First-principles data

| Crystal | Space group | System | Theory | Remark | Isotropic ⁷³Ge hyperfine coupling a [MHz] | Axial ⁷³Ge hyperfine coupling b (A∥ = a + 2b) [MHz] |
|---|---|---|---|---|---|---|
| zinc blende SiGe | - | vacancy–P complex (VSi–PSi), an ordered alloy, charge 0, spin 1/2, about C1 symmetry, nucleus: Ge with 3 Si at 2.42 to 2.50 Å, 3.64 Å from the atom with the most spin | r2SCAN on HSE06 geometries | the ground state is unsure; the isotropic part lacks core polarization | -32.9 | -2.51 |
| argutite (GeO2) | - | Ge-site vacancy (VGe), charge 0, spin 1, about Cs symmetry, nucleus: Ge with 6 O at 1.78 to 2.13 Å, 2.83 Å from the atom with the most spin | r2SCAN on HSE06 geometries | a lower, rearranged state exists; the state is in doubt; the ground state is unsure; the isotropic part lacks core polarization | -0.77 | -0.56 |
| diamond-cubic Ge | Fd-3m | B on Ge's site next to a vacancy of Ge, at the measured lattice, charge 0, spin 1/2, about Cs symmetry, nucleus: Ge with 4 Ge at 2.45 to 2.47 Å, 2.47 Å from the atom with the most spin, mean of 2 alike | PBEsol on HSE06 geometries | sensitive to the k-mesh; the isotropic part lacks core polarization | -7.17 | -1.77 |